SOGGA gives substitutional tellurium on the selenium site (Te(Se)) (5-fold site) in orthorhombic SrLuCuSe3 in Cmcm (1 in every 18 substituted) (remark: doubtful: it includes the strain energy of another functional's geometry) a substitutional energy of 0.83 eV.

r2SCAN meta-GGA predicts that substitutional selenium on the oxygen site (Se(O)) (site 4 of 6) in monoclinic Ta2GeO6 in Cc (1 in every 24 substituted) has a substitutional energy of 6.34 eV.

GGA-PBEsol gives Cd substituting for Ga in Ti4NiGaN2 in P-6m2 (1 in 4) a substitutional energy of 1.30 eV.

r2SCAN meta-GGA gives substitutional phosphorus on the tellurium site (P(Te)) in orthorhombic InTeS in Cmcm (1 in every 12 substituted) a substitutional energy of 0.31 eV.

r2SCAN+D3(BJ)+SOC gives Ga substituting for Si (5-fold site) in YIrSi3 in I4mm (1 in 15) (remark: doubtful: it includes the strain energy of another functional's geometry) a substitutional energy of 0.27 eV.

r2SCAN meta-GGA gives substitutional titanium on the molybdenum site (Ti(Mo)) (site 2 of 3) in tetragonal NbVMo6 in P4/mmm (1 in every 24 substituted) a substitutional energy of -0.24 eV.

PET-OMat-S (machine-learned potential) predicts that substitutional zinc on the cobalt site (Zn(Co)) (site 1 of 2) in rhombohedral FeCo2NiSe6 in R3 (1 in every 6 substituted) has a substitutional energy of 0.18 eV.

optB88-vdW predicts that substitutional bismuth on the arsenic site (Bi(As)) in tetragonal TaAs in I4_1md (1 in every 18 substituted) (remark: doubtful: it includes the strain energy of another functional's geometry) has a substitutional energy of 2.81 eV.

r2SCAN+SOC predicts that substitutional silicon on the carbon site (Si(C)) in orthorhombic Ti3AuC in Cmcm (1 in every 6 substituted) (remark: doubtful: it includes the strain energy of another functional's geometry) has a substitutional energy of 3.02 eV.

PET-OMat-S (machine-learned potential) gives substitutional niobium on the titanium site (Nb(Ti)) in tetragonal TiPd2Zn in I4/mmm (1 in every 8 substituted) a substitutional energy of 1.07 eV.

GGA-PBEsol predicts that substitutional cobalt on the niobium site (Co(Nb)) in hexagonal Nb3S4 in P6_3/m (1 in every 12 substituted) has a substitutional energy of 2.32 eV.

SevenNet-0 (machine-learned potential) gives substitutional lithium on the platinum site (Li(Pt)) (next to 10 Pt and 2 V) in tetragonal VPt8 in I4/mmm (1 in every 24 substituted) a substitutional energy of -1.24 eV.